Computed values

RhRuMnGe [F$\bar{4}$3m], biaxially strained by -2% in the (001) plane | r2SCAN meta-GGA | calculated band gap: 0.0 eV
ScTe [P63/mmc] | LDA (VWN) | calculated band gap: 0.0 eV